baddeleyite-type HfO2, Sr–Nb defect pair (Sr(Hf)–Nb(Hf)), charge 0, spin 1/2, about C1 symmetry, nucleus: O with 2 Hf at 2.03 to 2.09 Å, 1 O at 2.08 Å and 1 Sr at 2.37 Å, with the most spin
functional: PBEsol on HSE06 geometries
remark: this charge is never the stable one
isotropic ¹⁷O hyperfine constant A_iso: -36.5 MHz
¹⁷O dipolar hyperfine coupling T (A∥ = a_iso + 2T): -74.8 MHz
C_Q(¹⁷O): -7.00 MHz
spin-up minus spin-down electron count in the atom's Voronoi cell: 0.472 electrons